Formula	Space group	Method	Volume [A^3/atom]
Sc2Mg3	No. 166	PBEsol	23.1
Cs2TiIBr4Cl	I4mm	r²SCAN	36.5